amorphous indium gallium zinc oxide with an atomic ratio of In:Ga:Zn = 1:2:1, O atom (neighbours Ga at 1.87 Å (which has 5 O), Zn at 1.91 Å (5 O), In at 2.15 Å (4 O); 2.62 Å from the defect) at an O vacancy holding one H (charge 0; as H on metal; the missing O was bonded to 2 In and 1 Ga; nearest metals Ga at 2.0 Å, In at 2.1 Å, In at 2.2 Å, In at 3.2 Å and Zn at 3.3 Å)
functional: HSE06 on r2SCAN geometries
remark: a learned potential made the glass; it may ionize in a larger cell; this form is never the stable one in HSE06
s-channel spin population in the atom's projector augmented-wave sphere: 0.003 electrons
p-orbital spin population in the atom's PAW sphere: 0.024 electrons

O vacancy near the amorphous Al2O3/amorphous SiO2 interface, d_int = 5.2 Å (in a-Al2O3, from interface #1)
functional: HISS
remark: one site in one model; a nearby site is lower; a lower state of another sort isn't counted; includes a wider rearrangement of the stack; a lower structure may be missing; the same calculation in HSE06 missed its lab check
thermodynamic charge-state transition energy (+2/0) measured from the valence band top of amorphous Al2O3: 4.97 eV

perovskite SrZrO3 with 2 K for Sr and 1 O vacancy in 8 formula units, lowest arrangement found, stress-free, space group Pm, pseudocubic axes a ≤ b ≤ c
functional: r2SCAN+rVV10
remark: not checked against measurements; includes local shifts around the defects
mean Zr polar displacement along the a axis: 0.013 Å
mean polar off-centring of zirconium along the b axis: 0.008 Å
mean polar displacement Δ_Zr along c: 0.000 Å

Sn(CH3)4 + HCOOH → Sn(HCOO)(CH3)3 + CH4 (gas-phase protonolysis)
functional: ωB97X-D3(BJ)
d(Sn–O) of the new bond in the first product: 2.06 Å
Mayer's bond order for the new tin-oxygen bond in the first-listed product: 0.76
charge on Sn in the first product from Hirshfeld population analysis: 0.60 e
newly formed H–C bond distance in product 2: 1.10 Å
MBO(H–C) for the new bond in the second product: 1.00

acetic acid adsorbed on bare tetragonal SrTiO3(001), SrO-ended, coverage 0.83 per nm², reacted: split into C2H3O2 (on Sr) and H (on O), 1 O-H bond opened
functional: r2SCAN+rVV10
remark: the real surface's reconstruction is left out; other products may be lower
reaction energy for chemisorption from the gas, with reaction at the surface (negative = exothermic): -2.62 eV

the reaction AlH2(Cp)* → AlH2* + (Cp)* on Al/Ru-terminated RuAl(110)
functional: r2SCAN+rVV10//rev-vdW-DF2
remark: the same calculation in rev-vdW-DF2 missed its lab check; only an estimate, as no saddle converged; the slab's lower magnetic state isn't used; further bonds break past the saddle
apparent activation energy relative to the gas-phase reactant: -3.96 eV

HfO2 in Pca2_1, no. 29, pair made of substitutional silicon on the hafnium site and an oxygen interstitial, charge +1, spin 1/2, about C1 symmetry, nucleus: O with 1 O at 1.31 Å, 1 Si at 1.81 Å and 1 Hf at 2.87 Å, part of the defect and with the most spin
functional: PBEsol on HSE06 geometries
remark: the electron may be partly the host's own
isotropic ¹⁷O HFCC: -27.1 MHz
¹⁷O anisotropic hfi parameter (A∥ − a)/2: -80.2 MHz
CQ(¹⁷O): 11.5 MHz
integrated spin magnetization in the atom's Voronoi volume: 0.451 electrons

beta-SiC, pair made of substitutional aluminum on the silicon site and substitutional nitrogen on the carbon site, energetically preferred configuration in each charge state
functional: r²SCAN
remark: not checked against measurements
lowest eigenvalue of the elastic dipole tensor in charge state 0 (positive for lattice expansion): 0.6 eV
intermediate eigenvalue of the elastic dipole tensor in charge state 0 (positive for lattice expansion): 0.6 eV
largest principal value of the elastic dipole tensor in charge state 0 (positive for lattice expansion): 0.9 eV

La on Si's site with added H near the interface of nitrided SiO2 on the polar faces of 4H-SiC, depth 2.9 Å into 4H-SiC measured from interface 1, the (0001) Si face of 4H-SiC facing nitrided SiO2
functional: HSE06
remark: one site in one model
total spin magnetization in charge state +1: 1 μ_B
maximum Hirshfeld spin moment on a single atom (C), charge state +1: 0.32 μ_B

Ta4N3 in I4/mmm, Si migration by the interstitial mechanism, vacancy-ordered rock-salt structure
functional: HSE06 on r2SCAN geometries
remark: not checked against measurements; a lower path may be missing; a hybrid on so coarse a k-mesh is unreliable in a metal
in-plane migration barrier, (001) plane: 4.42 eV

α-cristobalite SiO2(101) with a single-silanol surface concentration of 4.9 × 10¹⁴ cm⁻², reaction O-AlH2(NMe3)* + H2O → O-AlH(OH)(NMe3)* + H2 (co-reactant's ligand exchange; following O-H* + AlH3(NMe3) → O-AlH2(NMe3)* + H2; the grafted Al is bonded to one O of the surface), 1.63 nm² surface cell
functional: r2SCAN+rVV10
ZPVE correction to ΔE‡ referenced to the adsorbed reactants: -0.09 eV
zero-point energy correction to the transition-state energy relative to the separated reactants: 0.03 eV
ZPE contribution to the adsorption energy of the intact reactant: 0.12 eV
ΔE_ZPE of reaction, separated products minus separated reactants: -0.09 eV

TaSi2 in P6_222, no. 180, freestanding (10-10) thin film (t = 1.61 nm), 23-layer slab, Si-terminated on both sides, outermost Si–Si interlayer spacing 0.66 Å before relaxation, transport along [1-210] at 300 K
functional: PBEsol on rescaled r2SCAN geometries
remark: not checked against measurements
ballistic conductance per unit width: 5.30 G₀/nm
Sharvin conductance per unit cross section GSh/A: 0.256 ×10¹⁵ S/m²
ballistic conductance per unit area relative to bulk: 0.684
σ/σ_bulk (same constant τ): 0.437

Ir at the Cu(111)/Ru(0001) coincidence interface, areal solute density 1/0.72 nm⁻², commensurate 13:12 surface cells, θ = 16.1°, ε(Ru) = -2.7%, -2.7%
functional: r²SCAN
remark: not checked against measurements; an idealized interface, with no sites tried inside the Ru
E_seg,min (from a bulk Cu substitutional site, negative if bound): -0.17 eV

Ti diffusion along the (10-12)[1-210] symmetric tilt grain boundary in hcp Ru
functional: RPBE
remark: the same calculation in r2SCAN missed its lab check
energy penalty for substitutional occupancy by Ti relative to its most stable state there: 0.00 eV
substitutional titanium–ruthenium vacancy pair energy relative to the most stable titanium state there: 1.36 eV
energy of the Ti interstitial/interstitialcy relative to the lowest-energy Ti configuration there: 3.52 eV

amorphous oxide of In and Ga in the atomic ratio 1:5, Ga atom (with a share of the trapped electrons; neighbours O at 1.87, 1.91 and 1.91 Å; nearest metal In at 2.63 Å; 4.28 Å from the defect) at interstitial H (charge -1; as a hydroxyl; nearest metals Ga at 2.4 Å, In at 2.6 Å, Ga at 2.6 Å, Ga at 2.9 Å and In at 3.2 Å)
functional: r²SCAN
remark: a learned potential made the glass; metals trap two of the electrons, and in HSE06 such forms are almost never as stable as charge +1; includes a lasting rearrangement of the glass
s-electron gain inside the atomic sphere vs. the same atom with no defect: 0.12

amorphous oxide of In and Zn in the atomic ratio 2:1, O atom (bonded to 2 In and 1 Zn; to 3 In without the defect; 2.48 Å from the defect) at an O vacancy (charge +2; the missing O was bonded to 2 In and 2 Zn; nearest metals Zn at 2.0 Å, In at 2.2 Å, Zn at 2.3 Å, In at 2.4 Å and In at 3.6 Å)
functional: r²SCAN
remark: not checked against measurements; a learned potential made the glass; includes a lasting rearrangement of the glass; without the cell's charged background, about 0.2 eV higher per unit of positive charge; with the core hole its sign may differ
O 1s binding energy shift in the initial-state approximation, relative to the O mean in the pristine film: -0.24 eV
initial-state O 1s core-level shift (CLS) from the same atom's binding energy in the pristine structure: -0.45 eV

BN in F-43m, C on N's site next to Mg on B's site, charge +1, spin 1/2, about C1 symmetry, nucleus: C with 3 B at 1.52 to 1.61 Å, 1 N at 1.56 Å and 1 Mg at 1.92 Å, part of the defect, 3.23 Å from the atom with the most spin
functional: HSE06
remark: probably depends on the cell's size
smallest-magnitude principal value of the ¹³C hyperfine tensor: -2.73 MHz
intermediate-magnitude principal value of the ¹³C hyperfine tensor: -3.21 MHz
largest-magnitude principal value of the ¹³C hyperfine tensor: 4.58 MHz
core-polarization contribution to the ¹³C isotropic hyperfine coupling constant: -2.86 MHz

Mo in Im-3m, no. 229, decohesion at a (100) layer of ruthenium atoms substituting for molybdenum, Ru coverage 2.52 atoms nm⁻² or 1 per 4 primitive 1×1 cells, no net cell charge, cleavage through a 1.58 Å interlayer gap
functional: r²SCAN
remark: r2SCAN probably overstates the clean faces' magnetism
largest magnetic moment on any atom after rigid separation by 2.2 Å: 0.68 μ_B
largest local moment μ_max in the unrelaxed, widely separated halves: 0.70 μ_B

O dangling bond (backed by two Hf) with F in place of the O near the interface of amorphous HfO2 on monolayer WSe2, d_int = 1.0 Å (in a-HfO2, from interface #2)
functional: HSE06+D3(BJ)
remark: one site in one model; not checked against measurements
passivation reaction energy (negative if exothermic) exchanging atoms with F2 molecules and O2 molecules (Fermi level at mid-gap of monolayer WSe2): -1.45 eV

polar orthorhombic (Pca21) HfO2 with Sc on 12.5% of the cation sites and compensating vacancies on 3.12% of the O sites, clamped to the polar phase's (111) plane at 0% biaxial strain, in its own lowest orientation, one quasi-random Hf28Sc4O62 cell
functional: r2SCAN+rVV10
remark: not checked against measurements
ΔE vs. polar Pca21 film: 0.0 meV per formula unit

amorphous In-Ga-Zn oxide (In:Ga:Zn = 1:3:6), Zn atom (bonded to 4 O; 3.09 Å from the defect) at an O vacancy (charge +2; the missing O was bonded to 4 Zn; nearest metals Zn at 2.4 Å, Zn at 2.8 Å, Zn at 3.0 Å, Zn at 3.1 Å and Ga at 3.6 Å)
functional: r²SCAN
remark: not checked against measurements; a learned potential made the glass; includes a lasting rearrangement of the glass; without the cell's charged background, about 0.2 eV higher per unit of positive charge; with the core hole its sign may differ
Zn 1s binding energy shift in the initial-state approximation, relative to the Zn mean in the pristine film: 0.57 eV
initial-state Zn 1s core-level shift (CLS) from the same atom's binding energy in the pristine structure: 0.27 eV

bare Ir(111) surface, N atom (bonded to 2 C and Ta; N-C 1.45 to 1.47 Å, N-Ta 2.06 Å) of intact adsorbed Ta(NMe2)5, adsorbate coverage of 0.98 per nm²
functional: r2SCAN ΔSCF on r2SCAN+rVV10 geometries
remark: not checked against measurements; partly dissociated, with a bond stretched by over 18%
core-level N 1s binding-energy shift (relative to N bonded to 2 C and Ta in gaseous Ta(NMe2)5, a mean over 5 such atoms, after adding the adsorbate-free surface's work function): 0.39 eV
initial-state part of the N 1s shift (relative to N bonded to 2 C and Ta in gaseous Ta(NMe2)5, a mean over 5 such atoms, after adding the adsorbate-free surface's work function): 2.40 eV
final-state (screening) part of the N 1s shift (relative to N bonded to 2 C and Ta in gaseous Ta(NMe2)5, a mean over 5 such atoms, after adding the adsorbate-free surface's work function): -2.01 eV

c-Si, pair made of a substitutional gold atom and interstitial sodium, charge -1, spin 1/2, about C1 symmetry, nucleus: Na with 9 Si at 2.52 to 2.78 Å and 1 Au at 2.57 Å, part of the defect, 2.77 Å from the atom with the most spin
functional: DD-PBE0 on HSE06 geometries
²³Na quadrupolar coupling constant CQ: -3.12 MHz
integrated spin magnetization in the atom's Voronoi volume: 0.014 electrons

amorphous Ga-Zn oxide (Ga:Zn = 5:1), O atom (bonded to 3 Ga; 2.68 Å from the defect) at interstitial H (charge +1; as a hydroxyl; nearest metals Ga at 2.3 Å, Zn at 2.3 Å, Ga at 2.6 Å, Ga at 2.7 Å and Ga at 2.8 Å)
functional: r²SCAN
remark: not checked against measurements; a learned potential made the glass; includes a lasting rearrangement of the glass; without the cell's charged background, about 0.2 eV higher per unit of positive charge; with the core hole its sign may differ
O 1s binding energy shift in the initial-state approximation, relative to the O mean in the pristine film: -0.06 eV
initial-state O 1s core-level shift (CLS) from the same atom's binding energy in the pristine structure: 0.02 eV

Al3Sc in Pm-3m, no. 221, pair made of interstitial fluorine and the scandium vacancy
functional: r²SCAN
remark: not checked against measurements
ΔEf relative to the most stable F site (Al-rich limit set by E_f = 0 for a native defect): 0.00 eV
ΔEf relative to the most stable F site (Sc-rich limit set by E_f = 0 for a native defect): 2.11 eV
defect formation energy relative to the lowest-energy F site, with chemical potentials halfway between their extremes: 0.39 eV

monoclinic ZrO2, pair made of substitutional carbon on the oxygen site and substitutional magnesium on the zirconium site, charge +1, spin 1/2, on the O site with 3 Zr at a mean 2.09 Å, about C1 symmetry, nucleus: Zr with 7 O at 2.10 to 2.20 Å, 3.36 Å from the atom with the most spin
functional: DD-PBE0 on HSE06 geometries
remark: this charge is never the stable one
CQ(⁹¹Zr): -30.0 MHz
integrated spin magnetization in the atom's Voronoi volume: 0.010 electrons

heavily doped AlP (F-43m) with 1.56% substitution of Al by Sn ([Sn] = 3.8×10²⁰ cm⁻³), neutral dopants in a periodic supercell, undoped r2SCAN lattice parameters, without SOC
functional: r²SCAN
remark: the same calculation in HSE06 missed its lab check
εF − εv: 2.144 eV
optical effective mass of electrons m*_opt: 0.395 m0
unscreened Drude plasma energy: 1.15 eV

amorphous indium gallium zinc oxide with an atomic ratio of In:Ga:Zn = 10:1:1, O atom (bonded to 3 In and 1 Zn; 2.63 Å from the defect) at an O vacancy holding one H (charge -1; as H on metal; the missing O was bonded to 4 In; nearest metals In at 1.7 Å, In at 1.9 Å, In at 2.6 Å, In at 2.6 Å and In at 4.0 Å)
functional: HSE06 on r2SCAN geometries
remark: such values missed their lab check; a learned potential made the glass; it may ionize in a larger cell; metals trap two of the electrons, and in HSE06 such forms are almost never as stable as charge +1
¹⁷O quadrupolar coupling constant C_Q: -3.98 MHz

amorphous oxide of In and Zn in the atomic ratio 1:2, In atom (bonded to 6 O at 2.10 to 2.46 Å), melt-quench model no. 5, without defects
functional: HSE06 on r2SCAN geometries
remark: such values missed their lab check, which had only other elements; a learned potential made the glass
¹¹⁵In nuclear quadrupole coupling constant (C_Q): 148 MHz

the aqueous cleavage of the Si-H bond of SiH2(GeH3)-H (a cluster model of SiGe) by F⁻ with NH4⁺, 3 further explicit waters, etchant at 1 mol/L, its parts already together, associative path
functional: PBE0-D3(BJ)/SMD//B3LYP-D4
remark: this method missed its lab check
Gibbs energy change ΔG for forming the prereaction complex from the separated reactants at 25 °C: 30.7 kJ/mol
ΔG‡(TS1) vs. separated reactants (Si–F formation, 25 °C): 67.2 kJ/mol
free energy ΔG of the reaction intermediate referenced to infinitely separated reactants (adduct, 25 °C): 47.3 kJ/mol
Gibbs free energy of TS2 (Si–H bond cleavage with H transfer) relative to the separated reactants at 25 °C: 89.6 kJ/mol
ΔGPC relative to isolated reactants (T = 25 °C): -8.9 kJ/mol

rutile TiO2 in P4_2/mnm, no. 136, substitutional gold on the titanium site, spin-polarized, total moment 0 μB at charge state -1 and 1 μB at charge state -2
functional: DD-r2SCAN
remark: depends on the cell's size; the host also self-traps holes; a lower state was found; such barriers missed their lab check, and real ones can be far lower
height of the crossing point above the initial-state minimum in the configuration coordinate diagram, hole capture at q = -2: 0.39 eV
non-radiative hole-capture barrier by Marcus theory, starting from charge state -2: 0.41 eV

zinc-blende GaSb, substitutional arsenic on the gallium site, under the most favourable growth conditions for the dopant, Δμ_As = -0.46 eV and Δμ_Ga = -0.42 eV relative to the elemental phases
functional: r2SCAN+rVV10 with HSE06 band edges
remark: an unsure finite-size correction; not checked against measurements
formation energy at the VBM for charge state -1: 3.05 eV
formation energy at the VBM for charge state -2: 4.36 eV